Formula & Theory & new Ga–N bond length in the first product [Å] & Mayer bond order of the first product's new gallium–nitrogen bond & Hirshfeld charge of Ga in the first product [e] & Length of the new hydrogen–fluorine bond in the second reaction product [Å] & Second-product Mayer bond order for the newly created H–F bond \\
\hline
protonolysis reaction GaF$_{3}$ + (CH$_{3}$)$_{3}$CNH$_{2}$ → Ga((CH$_{3}$)$_{3}$CNH)F$_{2}$ + HF in the gas phase & ωB97X-D3(BJ) & 1.79 & 1.25 & 0.69 & 0.93 & 0.97 \\